A Ga atom (with a share of the trapped electrons; neighbours O at 1.92, 2.03, 2.10 and 2.14 Å; nearest metal Ga at 2.52 Å; 2.58 Å from the defect) at an O vacancy holding one H (charge -1; as H on metal; the missing O was bonded to 3 Ga; nearest metals Ga at 2.0 Å, Ga at 2.0 Å, Ga at 2.6 Å, Ga at 2.7 Å and Ga at 3.0 Å) in Ga₂O₃ with an amorphous structure was studied in r²SCAN ΔSCF (remark: not checked against measurements; a learned potential made the glass; metals trap two of the electrons; without the cell's charged background, about 0.2 eV higher per unit of positive charge), where its core-level Ga 2p binding-energy shift (relative to its element's mean in the defect-free film) equals -0.32 eV.

A Ga atom (bonded to 4 O at 1.80 to 1.89 Å; 3.4 Å from the defect's centre; 3.4 Å into the amorphous InGaZnO4 from the interface) at an O vacancy with added F (charge +1; 4.0 Å into the amorphous InGaZnO4 from the interface) in a stack of amorphous SiO2 on amorphous InGaZnO4 (model 2) was studied in r²SCAN ΔSCF on HSE06 geometries (remark: atoms' shifts narrowly missed their lab check; one small model of the interface; includes a wider rearrangement of the stack; atoms move off their sites), where its core-level Ga 2p binding-energy shift (relative to the mean line inside the amorphous InGaZnO4 without the defect) equals 0.15 eV.